First-principles data

When the electron-induced dipolar dissociation of gaseous HfF2Cl2 into F⁻ and HfFCl2⁺ is calculated with ωB97M-V//ωB97X-D3(BJ) (remark: not checked against measurements), the thermochemical onset at 0 K is 11.40 eV.

When the gas-phase ion-pair formation e⁻ + BMe2(OH) → BMe(OH)⁺ + CH3⁻ + e⁻ is calculated with PBE0-D3(BJ)//ωB97X-D3(BJ) (remark: not checked against measurements), the thermochemical onset at 0 K is 10.61 eV.